Simulation summary

Within r2SCAN+rVV10, beta-antimony tribromide is found to have a density of 4.52 g/cm³, an energy above competing phases of 13 meV/atom and a cohesive energy of 2.47 eV/atom. In the lab, SbBr3 (alpha, P212121) shows a density of 4.36 g/cm³ (calculated from X-ray cell). In the lab, SbBr3 (phase not stated) shows a cohesive energy of 2.25 eV per atom (heats of formation).

Within DFT (r2SCAN), Ca2PdAu (Amm2) is found to have a density of 6.56 g/cm³, an energy above competing phases of -11 meV/atom, a cohesive energy of 3.71 eV/atom and a states at Fermi level of 0.38 per eV per atom.

Within r2SCAN+rVV10, cubic perovskite strontium zirconate is found to have a density of 5.32 g/cm³, an energy above competing phases of 54 meV/atom and a cohesive energy of 6.87 eV/atom. Experiment gives it a density of 5.48 g/cm³ (cubic, theoretical density).

NaSnP (P3m1) was studied in r2SCAN+rVV10, where its density equals 3.79 g/cm³ and its cohesive energy equals 3.10 eV/atom.

Within r2SCAN+rVV10, Zn6SbIO12 (R-3) is found to have a density of 6.14 g/cm³, an energy above competing phases of -19 meV/atom and a cohesive energy of 3.80 eV/atom.

Within DFT (r2SCAN), CuW2O6 (R32) is found to have a density of 8.43 g/cm³, an energy above competing phases of 119 meV/atom, a cohesive energy of 6.03 eV/atom and a states at Fermi level of 0.20 per eV per atom.

Ba7Ge4Te5 (Pm) was studied in DFT (r2SCAN), where its density equals 4.82 g/cm³, its energy above competing phases equals 116 meV/atom and its cohesive energy equals 4.02 eV/atom.

Within DFT (r2SCAN), Ga2Nb3O8 (Cm) is found to have a density of 4.69 g/cm³, an energy above competing phases of 125 meV/atom and a cohesive energy of 6.02 eV/atom.

ZnBe2N2 (P-3m1) was studied in DFT (r2SCAN), where its density equals 4.81 g/cm³, its energy above competing phases equals 90 meV/atom and its cohesive energy equals 4.44 eV/atom.

RbNd2PTe2 (P-3m1) was studied in r2SCAN+rVV10, where its density equals 5.45 g/cm³ and its energy above competing phases equals 46 meV/atom.

Within DFT (r2SCAN), ilmenite NiTiO3 (R-3) is found to have a density of 5.13 g/cm³, an energy above competing phases of -7 meV/atom and a cohesive energy of 6.05 eV/atom. In experiments on NiTiO3 (R-3), the density is 5 g/cm³ (hexagonal, 298 K).

Within DFT (r2SCAN), Rh2HfGe (I4/mmm) is found to have a density of 12.39 g/cm³, a cohesive energy of 6.12 eV/atom and a states at Fermi level of 0.209 per eV per atom.

Fe5Al3 (Im-3m) was studied in DFT (r2SCAN), where its density equals 6.04 g/cm³, its energy above competing phases equals 101 meV/atom, its cohesive energy equals 4.40 eV/atom and its states at Fermi level equals 0.80 per eV per atom.

Within DFT (r2SCAN), Zr2Mo3C5 (Cmcm) is found to have a density of 7.86 g/cm³, an energy above competing phases of 77 meV/atom, a cohesive energy of 7.05 eV/atom and a states at Fermi level of 0.26 per eV per atom.

CdI2-type tin diselenide was studied in r2SCAN+rVV10, where its density equals 5.80 g/cm³, its energy above competing phases equals -64 meV/atom and its cohesive energy equals 3.37 eV/atom. Experiment gives it a density of 6.01 g/cm³ (trigonal) and a cohesive energy of 3.03 eV per atom (heats of formation).

Within r2SCAN+rVV10, copper zinc silicon sulfide (Cu2ZnSiS4) (I-42m) is found to have a density of 4.10 g/cm³, an energy above competing phases of 11 meV/atom and a cohesive energy of 4.04 eV/atom. As measured, Cu2ZnSiS4 (orthorhombic wurtz-stannite, Pmn21) has a density of 3.97 g/cm³ (calculated from X-ray cell).

TaB (Cmcm) was studied in DFT (r2SCAN), where its density equals 14.18 g/cm³, its energy above competing phases equals -69 meV/atom, its cohesive energy equals 7.96 eV/atom and its states at Fermi level equals 0.20 per eV per atom. When TaB (Cmcm) is measured, the density is 14.2 g/cm³ (orthorhombic, 298 K).

Within DFT (PBEsol), HfGe2 (P6222) is found to have a density of 10.40 g/cm³, an energy above competing phases of 33 meV/atom and a states at Fermi level of 0.35 per eV per atom.

V3WO8 (Cmmm) was studied in DFT (r2SCAN), where its density equals 6.26 g/cm³, its energy above competing phases equals -10 meV/atom, its cohesive energy equals 6.30 eV/atom and its states at Fermi level equals 0.08 per eV per atom.

potassium calcium niobate (KCa2Nb3O10) (P21) was studied in DFT (r2SCAN), where its density equals 4.21 g/cm³ and its cohesive energy equals 6.35 eV/atom.

LaZnAsO (Cmcm) was studied in DFT (r2SCAN), where its density equals 6.72 g/cm³, its energy above competing phases equals 350 meV/atom, its cohesive energy equals 4.51 eV/atom and its states at Fermi level equals 0.05 per eV per atom.

Mg7Be7Al3Si16P31 (P1) was studied in LAK, where its density equals 2.33 g/cm³, its energy above competing phases equals 124 meV/atom and its states at Fermi level equals 0.04 per eV per atom.

Sr4La5In5Ta2O24 (P1) was studied in DFT (r2SCAN), where its density equals 6.92 g/cm³, its energy above competing phases equals 39 meV/atom and its cohesive energy equals 6.02 eV/atom.

CoFe5N6 (C2) was studied in DFT (r2SCAN), where its density equals 5.44 g/cm³, its energy above competing phases equals 56 meV/atom, its cohesive energy equals 4.81 eV/atom and its states at Fermi level equals 0.13 per eV per atom.

Mo3(P2O7)2 (P1) was studied in r2SCAN+U, where its density equals 3.84 g/cm³ and its energy above competing phases equals 70 meV/atom.

Hf4Co7Sn4 (P-43m) was studied in DFT (r2SCAN), where its density equals 11.23 g/cm³, its energy above competing phases equals 19 meV/atom, its cohesive energy equals 5.14 eV/atom and its states at Fermi level equals 0.38 per eV per atom.

Ag16Al15ReSe24S8 (P1) was studied in r2SCANh, where its density equals 4.90 g/cm³.

BaThSc2Ge2N (P4/nmm) was studied in DFT (r2SCAN), where its density equals 6.38 g/cm³, its energy above competing phases equals -1 meV/atom, its cohesive energy equals 5.29 eV/atom and its states at Fermi level equals 0.34 per eV per atom.

Within r2SCAN+U, Mg2HfTiO6 (R3) is found to have a density of 5.68 g/cm³ and an energy above competing phases of 32 meV/atom.

Within r2SCANh, Ca15Zn4BeO20 (P1) is found to have a density of 3.83 g/cm³ and an energy above competing phases of 98 meV/atom.

TiMoB2 (Amm2) was studied in DFT (r2SCAN), where its density equals 6.70 g/cm³, its energy above competing phases equals -16 meV/atom, its cohesive energy equals 6.54 eV/atom and its states at Fermi level equals 0.17 per eV per atom.

CaZr2ON2 (I4/mmm) was studied in DFT (r2SCAN), where its density equals 5.89 g/cm³, its energy above competing phases equals 103 meV/atom, its cohesive energy equals 6.59 eV/atom and its states at Fermi level equals 0.21 per eV per atom.